Computed values

* cubic HfZn (Pm-3m): r2SCAN meta-GGA ΔE_f -0.2 eV/atom
* Cr23C6-type Fe23B6: r2SCAN+DMFT at 600 K with a fixed double counting, paramagnetic paramagnetic DMFT band gap 0.0 eV, maximum root-mean-square z component of the instantaneous local moment in DMFT 2.48 Bohr magnetons, largest persistent on-site moment along one axis in the paramagnetic DMFT solution 2.02 Bohr magnetons
* tetragonal HgCd3Te4 (I-42m): HSE06 hybrid DFT calculated min. direct gap 1.15 eV; vs lab value: Cd0.75Hg0.25Te (alloy, F-43m): optical gap = 1.03 eV (film, electrodeposited, annealed at 300 C, optical absorption)
* triclinic InSe3 (P1): r2SCAN+rVV10 density ρ 5.05 g cm⁻³, formation energy ΔE_cp relative to the most competing phases 63 meV/atom, cohesive energy 3.05 eV/atom
* P2O5 (Fdd2): HSE06 hybrid DFT calculated min. direct gap 7.63 eV
* hexagonal WRu7 (P-6m2): r2SCAN meta-GGA ΔE_f 0.0 eV/atom
* cubic LiSiB (F-43m): AFQMC on cohesion (with the RPA's size correction) atomisation energy per atom calculated with AFQMC 4.29 eV/atom, proportion of the cohesion energy arising from correlation effects 35 %
* rhombohedral Mn7F16 (R-3): r2SCAN+U ΔE_f -2.9 eV/atom
* scheelite-type BiAsO4: r2SCAN meta-GGA net spin moment 0.0 μB/atom
* BaCoSi2 (Cmcm), no spin: r2SCAN meta-GGA volume per atom 20 Å³ per atom
* cubic Rb2LiScF6 (Fm-3m): G0W0 with spin-orbit coupling calculated band gap 12.1 eV
* HfZn3Ga3 (P4/mmm), (113) surface: r2SCAN meta-GGA E_surf 0.8 J m⁻²
* Mn3GaN (Pm-3m): r2SCAN meta-GGA shear modulus μ 68 GPa, modulus of elasticity 170 GPa
* tetragonal KInTe2 (I4/mcm): r2SCAN+rVV10 calculated min. direct gap 1.54 eV
* triclinic Sb8Se3S9 (P-1): r2SCAN+rVV10 bulk elastic modulus 29 GPa
* hexagonal LiHo3GeS7 (P63): r2SCAN meta-GGA density ρ 5.51 g cm⁻³, formation energy ΔE_cp relative to the most competing phases -1 meV/atom; vs lab value: density = 5.556 g/cm³ (hexagonal, X-ray density)
* cubic Th2OsSn (311) (Fm-3m): r2SCAN+rVV10 (remark: perhaps lowered by a distortion) E_surf 0.4 J m⁻²
* η-Mo4Co2C: r2SCAN meta-GGA bulk elastic modulus 285 GPa
* rhombohedral Cs3Ag3As2 (R-3m): r2SCAN meta-GGA net spin moment 0.0 μB/atom
* orthorhombic Rb2As3 (Fmmm): AFQMC on cohesion (against r2SCAN) cohesive energy correction ΔE_coh from AFQMC -0.01 eV/atom
* monoclinic CsAsCl4 (P21): r2SCAN meta-GGA net spin moment 0.0 μB/atom
* tetragonal AlCrSbO6 (P-421m): r2SCAN meta-GGA density ρ 5.50 g cm⁻³, formation energy ΔE_cp relative to the most competing phases 29 meV/atom, cohesive energy 5.20 eV/atom
* hexagonal MnSb (11-23): r2SCAN meta-GGA E_surf 0.8 J m⁻²
* MgBeSe2 (Pna21): HSE06 hybrid DFT calculated min. direct gap 4.12 eV
* MgNi4O8 (R-3m): r2SCAN+DMFT at 600 K, paramagnetic maximum root-mean-square z component of the instantaneous local moment in DMFT 1.87 Bohr magnetons, largest persistent on-site moment along one axis in the paramagnetic DMFT solution 1.83 Bohr magnetons
* monoclinic BaCa(CO3)2 (P21/m): diffusion Monte Carlo on cohesion (with LDA's fixed nodes, against r2SCAN) change in cohesive energy on going from DFT to diffusion QMC -0.08 eV/atom
* triclinic ZrWO4 (P-1): r2SCAN meta-GGA net spin moment 0.0 μB/atom
* V7W2Mo2 (C2/m), (40-1) surface: r2SCAN meta-GGA WF 4.0 eV
* orthorhombic As2Se5 (Fdd2): r2SCAN+rVV10 volume per atom 31 Å³ per atom
* β-As2Te3: HSE06 hybrid DFT calculated band gap 0.5 eV; vs lab value: As2Te3 (amorphous): optical gap = 0.82 eV (298 K, Tauc gap)
* cubic NiIrSi (F-43m): r2SCAN with spin-orbit coupling average band spin splitting at the Fermi energy calculated with r2SCAN 109 meV
* calcium ferrite-type CaAl2O4 (Pnma): r2SCAN+rVV10 ΔE_f -3.4 eV/atom; vs lab value: CaAl2O4 (monoclinic, P21/c): formation enthalpy = -2323 kJ/mol, or -3.439 eV/atom